Calculated properties

HSE06 run on 4H-SiC, Si–F complex (Si_C–F_C), 4H polytype, charge 0, spin 1/2, on the quasi-cubic site of C and the quasi-cubic site of C, about C1 symmetry, nucleus: F with 1 Si at 1.62 Å, part of the defect, 2.19 Å from the atom with the most spin (remark: in a test radical the isotropic part was over 25% off the all-electron value) finished: ¹⁹F hyperfine A-tensor eigenvalue with the smallest absolute value = 494 MHz, principal fluorine-19 hyperfine coupling of intermediate magnitude = 498 MHz, principal value of A(¹⁹F) with the largest magnitude = 645 MHz, AFC^core(¹⁹F) = -22.4 MHz